Computed values

With PBEsol, we obtain for a selenium dopant on a silicon site (site 2 of 2) in y-YPS (1 in 8) a substitution energy E_sub of 6.3 eV.

With r2SCAN, we obtain for a cadmium dopant on a gold site in Cu4Au4Ge (No. 139) (1 in 12) a substitution energy E_sub of -0.1 eV.

With r2SCAN, we obtain for a tellurium dopant on a sulfur site (site 2 of 3) in CuLa3SiS7 (No. 173) (1 in 14) a substitution energy E_sub of 1.7 eV.

With r2SCAN, we obtain for Si substituting for Ga (14-fold site) in Ru3PtGa4 (R-3m) (1 in 16) a substitution energy E_sub of -0.5 eV.

Calculations on a silver dopant on a copper site (next to 4 Al, 1 Cu and 3 Ni) in Al2Cu3Ni3 (No. 160) (1 in 12) with rMS-RPBEl (remark: doubtful: it includes the strain energy of another functional's geometry) yield a substitution energy E_sub of 0.7 eV.

With PBEsol, we obtain for an yttrium dopant on a ruthenium site in orthorhombic ruthenium diboride (1 in 8) a substitution energy E_sub of 3.1 eV.

With HSE06, we obtain for Ta substituting for In in delafossite AgInO2 (R-3m) (1 in 7) (remark: doubtful: it includes the strain energy of another functional's geometry) a substitution energy E_sub of -2.1 eV.

With HSE06, we obtain for a molybdenum dopant on a copper site in B2 CuPd (No. 221) (1 in 16) (remark: doubtful: a missing or small moment may come from starting with too little spin, or none) a substitution energy E_sub of 0.4 eV.

Calculations on a chlorine dopant on a bromine site (4-fold site) in Ag2CsBr3 (No. 63) (1 in 12) with LDA (remark: doubtful: it includes the strain energy of another functional's geometry) yield a substitution energy E_sub of 0.0 eV.

With SevenNet-0+D3(BJ) (machine-learned potential), we obtain for a bismuth dopant on a selenium site (site 4 of 5) in Hf4S2Se5Te (No. 6) (1 in 20) a substitution energy E_sub of 2.3 eV.

With HSE06, we obtain for an arsenic dopant on an oxygen site (next to 2 Ge and 1 Pd) in a sheet of Pd2GeO6 (1 in 30) a substitution energy E_sub of 3.4 eV.

Calculations on Ga substituting for Si (site 5 of 5) in HfCo2NiSi5 (P3m1) (1 in 20) with SevenNet-0 (machine-learned potential) yield a substitution energy E_sub of 0.1 eV.